Task: estimate the WC result for Ta3SnC4 (space group Pm) (remark: doubtful: it includes the strain energy of another functional's geometry).
Answer: formation energy 0.53 eV/atom

Q: What does LDA give for AlN4Ti4 (space group No. 87) (remark: doubtful: it includes the strain energy of another functional's geometry)?
A: The formation energy is -1.85 eV/atom.